Calculated properties

Within DFT (r2SCAN), a Ga atom (bonded to 5 O; 3.74 Å from the defect) at interstitial H (charge -1; as H on metal; nearest metals Zn at 1.5 Å, In at 2.0 Å, In at 3.3 Å, Zn at 3.6 Å and In at 3.7 Å) in non-crystalline In–Ga–Zn oxide with [In]:[Ga]:[Zn] = 1:1:2 (remark: not checked against measurements; a learned potential made the glass; usually not the lowest form at this charge; includes a lasting rearrangement of the glass; without the cell's charged background, about 0.2 eV higher per unit of positive charge; with the core hole its sign may differ) is found to have an initial-state Ga 1s binding energy relative to the average for gallium in the defect-free film of -0.38 eV and a Ga 1s binding energy shift without final-state effects, relative to the same atom in the absence of the defect of -0.01 eV.